Calculations on dicarbonyl(cyclopentadienyl)(ethyl)ruthenium adsorbed on a full inhibitor layer of bis(dimethylamino)dimethylsilane (bound by SiMe2(NMe2)2 → SiC4H12N* + C2H6N*; 1.1 per nm²), less one molecule per cell, on pristine (100) surface of TiN (A = 1.78 nm², P = 10 Pa) with transition-state theory on r2SCAN+rVV10 (remark: not checked against measurements; with estimated vibrations) yield a log10 of the equilibrium fractional coverage by the intact molecule, ignoring reactions (250 °C) of -4.1.
With transition-state theory on rev-vdW-DF2//r2SCAN+rVV10, we obtain for (cyclopentadienyl)trimethoxohafnium adsorbed on a full inhibitor layer of acetic acid (bound by AcOH + OH* → C2H3O2* + H2O; 6.7 per nm²), less one molecule per cell, on a-HfO2 with an OH site density of 6.7 sites/nm² (A = 1.19 nm², P = 10 Pa) (remark: not checked against measurements; one patch of a glass that a learned potential made; with estimated vibrations) a log10 of the equilibrium fractional coverage by the intact molecule, ignoring reactions (250 °C) of -9.2.